NiRu2W (No. 123), constrained to the NbRu2Ni lattice; r2SCAN meta-GGA; min. optical phonon freq. at Γ (imag. as negative) 89.52 1/cm
Cd3Mg2S2Te3 (No. 44); PET-MAD-S 1.6+D3(BJ) (machine-learned potential) (remark: without LO-TO splitting); highest phonon wavenumber at q = 0 (without LO–TO splitting) 348 1/cm
HfPSe (No. 71); PET-OMat-S (machine-learned potential); compression modulus 105 GPa
PtS2Cl2 (No. 12); HISS; theoretical Eg 1.82 eV